## unsupported 12-cation-layer ZrO$_{2}$ (011) slab cleaved from the monoclinic P21/c phase, before adsorption
r2SCAN+rVV10 results
remark: the same calculation in HSE06 missed its lab check; the k-mesh can miss a band edge
ionisation potential from the bulk valence band maximum averaged over the two faces: 6.28 eV

## unsupported (100) nanosheet comprising 6 cationic layers of antipolar Pbca-HfO$_{2}$, Miller indices referred to a 10.0 × 5.2 × 5.0 Å cell, clean surface
HSE06 on r2SCAN+rVV10 geometries results
remark: not checked against measurements; the k-mesh can miss a band edge
ionisation energy I (mean of top and bottom faces): 8.16 eV
electron affinity E$_{vac}$ − E$_{C}$ (avg. of both sides): 2.77 eV
calculated band gap E$_{g}$ (counting any surface states): 5.4 eV

## unsupported MgO(210) film (NaCl structure, Fm-3m, 11 cation layers), before adsorption
r2SCAN+rVV10 results
remark: not checked against measurements; the k-mesh can miss a band edge
ionisation energy I (mean of top and bottom faces): 5.59 eV
electron affinity E$_{vac}$ − E$_{C}$ (avg. of both sides): 1.79 eV
calculated band gap E$_{g}$ (counting any surface states): 3.8 eV

## freestanding (001) film of orthorhombic TiO$_{2}$ (brookite, space group Pbca) with a thickness of 6 cation layers, 2 O removed from each face of the 50 Å² slab cell with 2 F added for each one, indexed using cell edges of 9.2, 5.4 and 5.1 Å
one-shot HSE06 on r2SCAN+rVV10 orbitals and geometries results
remark: this method missed its lab check; the k-mesh can miss a band edge
ionisation energy from the bulk band edge (face with the higher vacuum level): 8.93 eV
bulk-referenced ionization potential on the side with the lower vacuum level: 8.67 eV

## vacuum-separated Hf$_{0.5}$Zr$_{0.5}$O$_{2}$ (001) slab containing 4 cation planes and constructed from the non-centrosymmetric orthorhombic structure (space group Pca2_1), polar axis: c, ordering: alternate Hf/Zr planes, supercell: 1×2, O²⁻ transferred from negative to positive face: 1 per 53 Å²
HSE06 on r2SCAN+rVV10 geometries results
remark: not checked against measurements; it may have no barrier to the lower form; only metastable; the k-mesh can miss a band edge
ionization energy at the positive polar face: 8.68 eV
ionization potential of the negatively polarized surface: 7.86 eV
depth of the conduction band minimum below the vacuum level of the positive polar face: 3.88 eV
electron affinity of the negative polar surface: 3.06 eV
calculated band gap E$_{g}$ (counting any surface states): 4.8 eV

## free-standing rutile (P42/mnm) SnO$_{2}$(101) slab with 6 cation layers, HF coverage of 1 per 27 Å² on each side
r2SCAN+rVV10 results
remark: not checked against measurements; sensitive to the arrangement of H; the k-mesh can miss a band edge
ionisation energy I (mean of top and bottom faces): 8.39 eV
electron affinity E$_{vac}$ − E$_{C}$ (avg. of both sides): 6.49 eV
calculated band gap E$_{g}$ (counting any surface states): 1.9 eV

## a free-standing (110) film of 2 cation layers cut from rutile (P42/mnm) GeO2, bare
r2SCAN+rVV10 results
remark: not checked against measurements; the k-mesh can miss a band edge
ionisation energy I (mean of top and bottom faces): 8.46 eV
electron affinity E$_{vac}$ − E$_{C}$ (avg. of both sides): 5.93 eV
calculated band gap E$_{g}$ (counting any surface states): 2.5 eV

## a free-standing (0001) film of 5 cation layers cut from layered hexagonal (P63/mmc) AlN, indexed on a 3.3 × 3.3 × 4.1 Å cell, bare
one-shot HSE06 on r2SCAN+rVV10 orbitals and geometries results
remark: not checked against measurements; the k-mesh can miss a band edge
ionisation energy I (mean of top and bottom faces): 6.30 eV
electron affinity E$_{vac}$ − E$_{C}$ (avg. of both sides): 1.54 eV
calculated band gap E$_{g}$ (counting any surface states): 4.8 eV